Calculated properties

crystal	symmetry	functional	solar absorption efficiency of a flat surface [%]	plasmonic FOM (−Re ε/Im ε) at 800 nm	reflectance at 800 nm [%]	visible light transmittance of a film 10 nm thick [%]	800 nm reflectivity contrast between light polarizations [points]
CaLuNi2P2	P63/mmc	r2SCAN	50	0.00	49	37	24